Relaxed structures from a DFT study of these cases:
- a layer of atomic N on the Si/Ti-terminated Ti5Si3(0001) surface; 10.4 N atoms/nm²
- subsurface interstitial N under the Si/Ti-terminated Ti5Si3(0001) surface
- inward diffusion of N at the Si/Ti-terminated Ti5Si3(0001) surface
- outward diffusion of N at the Si/Ti-terminated Ti5Si3(0001) surface
- the transition state for diffusion of N into the Si/Ti-terminated Ti5Si3(0001) surface

They can include metastable forms, forms that only their symmetry keeps from distorting, and reference structures, such as a clean host or a free molecule. Many lattices were held, and may come from another functional. Learned potentials proposed many of the starting structures, and made any amorphous part.

A slab (5 N, 18 Si and 28 Ti atoms), relaxed in rev-vdW-DF2 with the first 16 atoms held:
51
Lattice="7.4436 0 0 -3.7218 6.4463 0 0 0 26.3" pbc="T T F"
Si 2.915 0 5.5
Ti 5.585 0 5.5
Ti 0.929 1.609 5.5
Si -1.458 2.524 5.5
Si 2.264 3.922 5.5
Ti -2.793 4.837 5.5
Ti 3.722 2.149 6.776
Ti 0 4.298 6.776
Ti 1.858 0 8.052
Si 4.529 0 8.052
Ti -0.929 1.609 8.052
Si 1.458 2.524 8.052
Si -2.264 3.922 8.052
Ti 2.793 4.837 8.052
Ti 3.722 2.149 9.328
Ti 0 4.298 9.328
Ti 0.922 1.6 10.61
Si -1.46 2.529 10.603
Si 2.26 3.917 10.603
Ti -2.799 4.847 10.605
Si -0.802 6.444 10.598
Ti 1.873 6.445 10.61
Ti 3.723 2.146 11.874
Ti -0.004 4.296 11.875
Ti 1.843 0.003 13.132
Ti 2.798 4.858 13.141
Ti 6.517 1.593 13.157
Si 1.457 2.538 13.157
Si -2.259 3.922 13.156
Si 0.79 6.431 13.161
Ti 3.726 2.139 14.398
Ti -0.007 4.278 14.464
Si 2.262 3.931 15.649
Ti 5.524 0.009 15.71
Ti 0.936 1.598 15.661
Si -1.445 2.53 15.731
Ti 4.628 4.846 15.714
Si -0.806 6.391 15.679
Ti 3.639 2.146 16.921
Ti 0.205 4.164 17.263
Si 5.275 3.669 18.097
Si 4.272 0.056 18.174
Ti 6.564 1.436 18.264
Ti -1.96 6.137 18.459
Si 1.632 2.242 18.559
Ti 2.844 4.992 18.622
N 3.126 1.344 18.654
N 1.389 3.852 18.909
N 5.629 0.111 19.214
N 0.628 1.074 19.274
N 4.598 4.719 19.365

A slab (5 N, 18 Si and 28 Ti atoms), relaxed in rev-vdW-DF2 with the first 16 atoms held:
51
Lattice="7.4436 0 0 -3.7218 6.4463 0 0 0 26.3" pbc="T T F"
Si 2.915 0 5.5
Ti 5.585 0 5.5
Ti 0.929 1.609 5.5
Si -1.458 2.524 5.5
Si 2.264 3.922 5.5
Ti -2.793 4.837 5.5
Ti 3.722 2.149 6.776
Ti 0 4.298 6.776
Ti 1.858 0 8.052
Si 4.529 0 8.052
Ti -0.929 1.609 8.052
Si 1.458 2.524 8.052
Si -2.264 3.922 8.052
Ti 2.793 4.837 8.052
Ti 3.722 2.149 9.328
Ti 0 4.298 9.328
Si 2.919 0.001 10.609
Ti 5.596 0.003 10.608
Ti 0.923 1.604 10.624
Si -1.461 2.532 10.621
Si 2.262 3.919 10.587
Ti -2.799 4.848 10.594
Ti 3.712 2.151 11.877
Ti 0.011 4.298 11.877
Si -2.263 3.927 13.131
Ti 2.807 4.867 13.075
Ti 1.855 0.016 13.163
Si 4.525 0.006 13.17
Ti -0.922 1.613 13.191
Si 1.468 2.549 13.205
Ti -0.029 4.303 14.447
Ti 3.743 2.15 14.45
Si 2.233 3.895 15.52
Ti 4.585 4.926 15.625
Si 2.984 0.008 15.691
Ti 5.658 0.021 15.703
Ti 0.859 1.523 15.711
Si -1.503 2.615 15.763
N 3.708 6.419 16.89
Ti 0.134 4.31 17.125
Ti 3.507 2.195 17.152
N 1.856 3.385 17.866
Ti -2.011 6.191 18.091
Ti 6.566 1.376 18.175
Si -2.097 3.661 18.162
Ti 2.913 5.031 18.222
Si 4.279 0.051 18.422
N 2.981 1.159 18.919
Si 1.482 2.12 19.016
N 4.566 4.892 19.187
N 5.785 0.076 19.283

A slab (5 N, 18 Si and 28 Ti atoms), relaxed in rev-vdW-DF2 with the first 16 atoms held:
51
Lattice="7.4436 0 0 -3.7218 6.4463 0 0 0 26.3" pbc="T T F"
Si 2.915 0 5.5
Ti 5.585 0 5.5
Ti 0.929 1.609 5.5
Si -1.458 2.524 5.5
Si 2.264 3.922 5.5
Ti -2.793 4.837 5.5
Ti 3.722 2.149 6.776
Ti 0 4.298 6.776
Ti 1.858 0 8.052
Si 4.529 0 8.052
Ti -0.929 1.609 8.052
Si 1.458 2.524 8.052
Si -2.264 3.922 8.052
Ti 2.793 4.837 8.052
Ti 3.722 2.149 9.328
Ti 0 4.298 9.328
Si 2.922 0 10.601
Ti 5.598 0.007 10.605
Ti 0.919 1.601 10.627
Si -1.461 2.539 10.631
Si 2.26 3.922 10.58
Ti -2.799 4.853 10.578
Ti 3.702 2.151 11.875
Ti 0.018 4.305 11.886
Ti 1.836 0.026 13.126
Si -2.255 3.935 13.092
Ti 2.811 4.884 13.071
Ti -0.923 1.615 13.225
Si 1.469 2.576 13.241
Si 0.785 6.446 13.169
Ti 3.791 2.158 14.435
Ti -0.073 4.309 14.526
Si 2.283 3.921 15.423
Ti -2.882 5.001 15.535
Si 2.919 0.049 15.61
Ti 5.585 0.034 15.682
Ti 0.891 1.604 15.732
Si -1.503 2.635 15.825
Ti 3.562 2.327 17.206
Ti 0.802 3.92 17.408
Si 4.547 0.055 18.08
Ti -1.53 5.337 18.06
Ti -0.932 1.735 18.235
N 2.954 0.738 18.475
N 2.343 3.359 18.606
Ti 3.128 5.119 18.63
N -0.668 3.66 18.7
Si 1.597 1.779 18.965
N 5.872 0.189 19.212
N -2.709 5.058 19.597
Si -2.015 3.49 19.892

A slab (5 N, 18 Si and 28 Ti atoms), relaxed in rev-vdW-DF2 with the first 16 atoms held:
51
Lattice="7.4436 0 0 -3.7218 6.4463 0 0 0 26.3" pbc="T T F"
Si 2.915 0 5.5
Ti 5.585 0 5.5
Ti 0.929 1.609 5.5
Si -1.458 2.524 5.5
Si 2.264 3.922 5.5
Ti -2.793 4.837 5.5
Ti 3.722 2.149 6.776
Ti 0 4.298 6.776
Ti 1.858 0 8.052
Si 4.529 0 8.052
Ti -0.929 1.609 8.052
Si 1.458 2.524 8.052
Si -2.264 3.922 8.052
Ti 2.793 4.837 8.052
Ti 3.722 2.149 9.328
Ti 0 4.298 9.328
Si 2.92 0.002 10.606
Ti 0.922 1.597 10.587
Si 5.978 2.525 10.581
Si 2.264 3.907 10.626
Ti 4.642 4.844 10.626
Ti 1.873 6.438 10.605
Ti 3.731 2.135 11.897
Ti -0.016 4.292 11.864
Ti 6.53 1.563 13.061
Si 1.462 2.522 13.128
Si 4.525 0.001 13.154
Si 5.18 3.857 13.205
Ti 2.8 4.833 13.211
Ti -1.878 6.406 13.161
Ti 0.015 4.338 14.415
Ti 3.639 2.079 14.554
Ti 0.815 1.453 15.497
Si -1.412 2.573 15.492
Ti 4.568 4.723 15.638
Si 2.163 3.897 15.71
Ti 5.465 0.028 15.794
Si -0.922 6.318 15.825
Ti 0.079 4.073 17.241
Ti 2.702 2.042 17.443
N 4.73 1.519 17.63
Si 5.162 3.287 17.79
Ti 6.721 1.193 18.153
Ti -2.013 5.895 18.273
Ti 2.664 4.774 18.501
Si 4.266 0.098 18.62
N 1.547 3.218 18.684
N 4.48 4.383 19.002
N 2.795 0.806 19.293
N 2.095 6.364 19.383
Si 1.337 1.759 19.672

A slab (5 N, 18 Si and 28 Ti atoms), relaxed in rev-vdW-DF2 with the first 16 atoms held:
51
Lattice="7.4436 0 0 -3.7218 6.4463 0 0 0 26.3" pbc="T T F"
Si 2.915 0 5.5
Ti 5.585 0 5.5
Ti 0.929 1.609 5.5
Si -1.458 2.524 5.5
Si 2.264 3.922 5.5
Ti -2.793 4.837 5.5
Ti 3.722 2.149 6.776
Ti 0 4.298 6.776
Ti 1.858 0 8.052
Si 4.529 0 8.052
Ti -0.929 1.609 8.052
Si 1.458 2.524 8.052
Si -2.264 3.922 8.052
Ti 2.793 4.837 8.052
Ti 3.722 2.149 9.328
Ti 0 4.298 9.328
Si 2.921 0 10.59
Ti 5.597 0.001 10.613
Ti 0.92 1.598 10.606
Si 5.98 2.534 10.613
Si 2.259 3.915 10.609
Ti 4.643 4.848 10.593
Ti 3.717 2.136 11.883
Ti -0.001 4.31 11.882
Ti 1.843 0 13.111
Si 5.178 3.914 13.121
Ti 2.802 4.872 13.136
Si 4.511 0.001 13.191
Ti 6.507 1.606 13.161
Si 1.466 2.551 13.152
Ti 3.709 2.158 14.48
Ti -0.017 4.266 14.481
Ti 0.888 1.54 15.622
Si 2.265 3.975 15.561
Ti -2.79 4.833 15.621
Si -0.785 6.423 15.625
Ti 5.552 0.021 15.741
Si 5.943 2.542 15.731
Ti 3.232 2.321 17.348
Ti 0.418 4.001 17.358
N 1.04 1.771 17.576
Ti -1.851 6.253 18.028
Ti -0.844 1.528 18.139
Si -2.112 3.735 18.088
Si 4.421 0.097 18.34
Ti 3.024 5.098 18.524
N 1.999 3.612 18.793
N 3.088 1.083 18.977
N -2.652 5.051 19.214
N 5.879 0.193 19.289
Si 1.564 2.064 19.44

A slab (5 N, 18 Si and 28 Ti atoms), relaxed in rev-vdW-DF2 with the first 16 atoms held:
51
Lattice="7.4436 0 0 -3.7218 6.4463 0 0 0 26.3" pbc="T T F"
Si 2.915 0 5.5
Ti 5.585 0 5.5
Ti 0.929 1.609 5.5
Si -1.458 2.524 5.5
Si 2.264 3.922 5.5
Ti -2.793 4.837 5.5
Ti 3.722 2.149 6.776
Ti 0 4.298 6.776
Ti 1.858 0 8.052
Si 4.529 0 8.052
Ti -0.929 1.609 8.052
Si 1.458 2.524 8.052
Si -2.264 3.922 8.052
Ti 2.793 4.837 8.052
Ti 3.722 2.149 9.328
Ti 0 4.298 9.328
Si 2.919 0.001 10.604
Ti 5.597 0.002 10.605
Ti 0.921 1.599 10.616
Si -1.461 2.531 10.617
Si 2.263 3.92 10.587
Ti -2.799 4.848 10.593
Ti 3.714 2.147 11.875
Ti 0.009 4.301 11.874
Si -2.265 3.924 13.132
Ti 2.801 4.859 13.091
Ti 1.854 0.012 13.167
Si 4.527 0.002 13.175
Ti -0.923 1.609 13.195
Si 1.468 2.552 13.197
Ti 3.749 2.143 14.444
Ti -0.041 4.305 14.441
Si 2.219 3.885 15.473
Ti 0.856 1.486 15.628
Si 3 0.007 15.702
Ti 5.666 0.014 15.741
Ti 4.588 4.913 15.652
Si -1.498 2.611 15.768
N 3.72 6.423 16.89
Ti 3.411 2.287 17.193
Ti 0.262 4.218 17.209
Ti 6.616 1.43 18.15
Si -2.085 3.708 18.141
Ti -1.963 6.245 18.05
N 1.896 3.553 18.341
Si 4.336 0.118 18.354
Ti 2.986 5.106 18.367
N 3.011 1.173 18.907
Si 1.495 2.1 19.131
N -2.755 4.971 19.224
N 5.804 0.175 19.294

A slab (5 N, 18 Si and 28 Ti atoms), relaxed in rev-vdW-DF2 with the first 16 atoms held:
51
Lattice="7.4436 0 0 -3.7218 6.4463 0 0 0 26.3" pbc="T T F"
Si 2.915 0 5.5
Ti 5.585 0 5.5
Ti 0.929 1.609 5.5
Si -1.458 2.524 5.5
Si 2.264 3.922 5.5
Ti -2.793 4.837 5.5
Ti 3.722 2.149 6.776
Ti 0 4.298 6.776
Ti 1.858 0 8.052
Si 4.529 0 8.052
Ti -0.929 1.609 8.052
Si 1.458 2.524 8.052
Si -2.264 3.922 8.052
Ti 2.793 4.837 8.052
Ti 3.722 2.149 9.328
Ti 0 4.298 9.328
Si 2.919 0 10.608
Ti 5.596 0.003 10.603
Ti 0.923 1.601 10.619
Si -1.461 2.531 10.612
Si 2.262 3.92 10.593
Ti -2.798 4.848 10.597
Ti 3.715 2.151 11.876
Ti 0.005 4.298 11.88
Si -2.26 3.923 13.15
Ti 2.802 4.862 13.11
Ti 1.852 0.01 13.155
Si 4.52 0.002 13.175
Ti -0.926 1.605 13.159
Si 1.461 2.545 13.194
Ti 3.729 2.145 14.431
Ti -0.022 4.3 14.454
Si 2.247 3.915 15.523
Ti 5.664 0.034 15.742
Ti 0.899 1.567 15.716
Si 5.917 2.618 15.707
Ti -2.846 4.955 15.658
Si -0.71 6.437 15.687
N 3.682 6.377 16.905
Ti 3.464 2.242 17.123
Ti 0.214 4.191 17.14
N 1.15 2.236 17.699
Ti -0.776 1.503 18.088
Si -2.129 3.779 18.114
Ti -1.998 6.441 18.089
Si 4.421 0.057 18.402
Ti 3.031 5.122 18.473
N 3.14 1.157 18.898
N -2.692 5.073 19.235
N 5.914 0.225 19.308
Si 2.063 2.593 19.262

A slab (5 N, 18 Si and 28 Ti atoms), relaxed in rev-vdW-DF2 with the first 16 atoms held:
51
Lattice="7.4436 0 0 -3.7218 6.4463 0 0 0 26.3" pbc="T T F"
Si 2.915 0 5.5
Ti 5.585 0 5.5
Ti 0.929 1.609 5.5
Si -1.458 2.524 5.5
Si 2.264 3.922 5.5
Ti -2.793 4.837 5.5
Ti 3.722 2.149 6.776
Ti 0 4.298 6.776
Ti 1.858 0 8.052
Si 4.529 0 8.052
Ti -0.929 1.609 8.052
Si 1.458 2.524 8.052
Si -2.264 3.922 8.052
Ti 2.793 4.837 8.052
Ti 3.722 2.149 9.328
Ti 0 4.298 9.328
Si 2.918 0 10.621
Ti 5.599 0.001 10.598
Ti 0.923 1.598 10.613
Si -1.459 2.527 10.621
Si 2.265 3.922 10.611
Ti -2.799 4.849 10.596
Ti 3.719 2.147 11.865
Ti 0.002 4.294 11.862
Si -2.229 3.862 13.118
Si 0.738 6.442 13.126
Ti 1.771 0.003 13.192
Ti 6.558 1.531 13.193
Si 1.503 2.601 13.169
Ti 2.847 4.929 13.159
Ti -0.024 4.307 14.449
N 3.716 6.438 14.406
Ti 3.753 2.131 14.451
Si 2.222 3.86 15.525
Ti 5.678 0 15.63
Ti 0.866 1.48 15.581
Ti 4.607 4.901 15.608
Si -0.715 6.438 15.732
Si -1.484 2.592 15.769
Ti 3.399 2.284 17.216
Ti 0.294 4.146 17.251
Ti -0.835 1.47 18.144
Si -2.102 3.694 18.108
Ti -1.856 6.178 18.104
Si 4.4 0.119 18.235
Ti 2.989 5.049 18.434
N 1.916 3.54 18.463
N 3.031 1.126 18.885
Si 1.467 2.033 19.114
N 5.827 0.163 19.237
N -2.734 4.958 19.235

A slab (5 N, 18 Si and 28 Ti atoms), relaxed in rev-vdW-DF2 with the first 16 atoms held:
51
Lattice="7.4436 0 0 -3.7218 6.4463 0 0 0 26.3" pbc="T T F"
Si 2.915 0 5.5
Ti 5.585 0 5.5
Ti 0.929 1.609 5.5
Si -1.458 2.524 5.5
Si 2.264 3.922 5.5
Ti -2.793 4.837 5.5
Ti 3.722 2.149 6.776
Ti 0 4.298 6.776
Ti 1.858 0 8.052
Si 4.529 0 8.052
Ti -0.929 1.609 8.052
Si 1.458 2.524 8.052
Si -2.264 3.922 8.052
Ti 2.793 4.837 8.052
Ti 3.722 2.149 9.328
Ti 0 4.298 9.328
Ti 0.923 1.6 10.606
Si 5.985 2.525 10.617
Si 2.262 3.921 10.621
Ti 4.644 4.847 10.601
Si -0.807 6.445 10.618
Ti 1.876 6.445 10.605
Ti 3.722 2.145 11.86
Ti -0.006 4.297 11.867
Si 1.492 2.591 13.132
Si 5.213 3.857 13.134
Si 0.724 6.441 13.146
Ti 6.552 1.521 13.175
Ti 2.836 4.924 13.18
Ti -1.963 6.44 13.166
N 7.436 0.009 14.396
Ti 3.706 2.143 14.438
Ti -0.003 4.279 14.465
Ti 5.686 0.018 15.646
Ti 0.88 1.519 15.594
Si 2.251 3.903 15.641
Ti -2.842 4.929 15.592
Si 5.904 2.594 15.709
Si -0.713 6.406 15.702
Ti 3.446 2.18 17.147
Ti 0.187 4.11 17.16
N 1.061 1.973 17.605
Ti -0.858 1.527 18.093
Si 5.27 3.759 18.072
Ti -1.967 6.368 18.074
Si 4.401 0.01 18.285
Ti 2.912 4.911 18.506
N 3.111 1.082 18.905
N 5.907 0.116 19.184
Si 1.898 2.451 19.202
N -2.794 5.053 19.176

A slab (5 N, 18 Si and 28 Ti atoms), relaxed in rev-vdW-DF2 with the first 16 atoms held:
51
Lattice="7.4436 0 0 -3.7218 6.4463 0 0 0 26.3" pbc="T T F"
Si 2.915 0 5.5
Ti 5.585 0 5.5
Ti 0.929 1.609 5.5
Si -1.458 2.524 5.5
Si 2.264 3.922 5.5
Ti -2.793 4.837 5.5
Ti 3.722 2.149 6.776
Ti 0 4.298 6.776
Ti 1.858 0 8.052
Si 4.529 0 8.052
Ti -0.929 1.609 8.052
Si 1.458 2.524 8.052
Si -2.264 3.922 8.052
Ti 2.793 4.837 8.052
Ti 3.722 2.149 9.328
Ti 0 4.298 9.328
Si 2.918 -0.001 10.622
Ti 0.923 1.597 10.596
Si -1.456 2.525 10.61
Si 2.262 3.917 10.624
Ti -2.798 4.848 10.606
Ti 1.874 6.444 10.606
Ti 3.732 2.153 11.864
Ti -0.003 4.292 11.868
Si 1.493 2.583 13.119
Si 0.733 6.442 13.13
Ti -0.874 1.518 13.155
Si -2.211 3.854 13.161
Ti 2.844 4.91 13.188
Ti -1.956 6.445 13.176
N 0.001 0.012 14.384
Ti 3.697 2.155 14.445
Ti 0.057 4.3 14.481
Ti 5.692 0.011 15.594
Ti -2.844 4.934 15.587
Si -0.78 6.445 15.634
Ti 0.839 1.516 15.662
Si -1.51 2.641 15.653
Si 2.284 3.833 15.798
Ti 3.884 1.917 17.124
Ti 0.168 4.63 17.229
N 1.402 6.41 17.581
N 0.837 1.886 17.781
Ti 6.439 1.519 17.982
Ti 1.762 0.016 18.081
Si -2.187 3.883 18.116
Ti 2.866 4.967 18.186
Si 2.04 2.708 18.797
N 3.033 1.272 18.989
N -2.989 5.261 19.119
Si 4.404 0.149 19.291

A slab (5 N, 18 Si and 28 Ti atoms), relaxed in rev-vdW-DF2 with the first 16 atoms held:
51
Lattice="7.4436 0 0 -3.7218 6.4463 0 0 0 26.3" pbc="T T F"
Si 2.915 0 5.5
Ti 5.585 0 5.5
Ti 0.929 1.609 5.5
Si -1.458 2.524 5.5
Si 2.264 3.922 5.5
Ti -2.793 4.837 5.5
Ti 3.722 2.149 6.776
Ti 0 4.298 6.776
Ti 1.858 0 8.052
Si 4.529 0 8.052
Ti -0.929 1.609 8.052
Si 1.458 2.524 8.052
Si -2.264 3.922 8.052
Ti 2.793 4.837 8.052
Ti 3.722 2.149 9.328
Ti 0 4.298 9.328
Ti 0.924 1.6 10.605
Si -1.459 2.53 10.598
Si 2.261 3.914 10.605
Ti -2.798 4.849 10.6
Si -0.798 6.445 10.608
Ti 1.876 6.445 10.607
Ti 3.725 2.154 11.877
Ti 0.002 4.292 11.883
Ti 6.521 1.594 13.125
Ti 1.853 0 13.151
Si 1.455 2.534 13.167
Si -2.248 3.911 13.17
Ti 2.8 4.839 13.152
Si 0.799 6.443 13.157
Ti 3.704 2.146 14.438
Ti 0.029 4.321 14.482
Si 2.923 0.007 15.641
Si 5.914 2.634 15.621
Ti -2.857 4.954 15.61
Ti 5.606 0.002 15.695
Ti 0.867 1.623 15.745
Si 2.276 3.854 15.71
N 7.429 0.016 16.745
Ti 3.887 1.914 17.152
Ti 0.168 4.438 17.228
N 1.213 6.337 17.815
Ti 6.448 1.544 17.924
N 0.784 2.27 17.85
Ti 1.556 0.159 18.096
Ti 2.947 5.12 18.109
Si -2.182 3.909 18.195
Si 2.084 2.87 18.851
N 2.935 1.35 19.013
N -2.932 5.243 19.198
Si 4.518 0.663 19.457
